According to PBE+D3(BJ), Al$_{4}$P$_{3}$As in Cm, #8 has a hole eff. mass (directional harmonic avg.) of 0.323 m₀.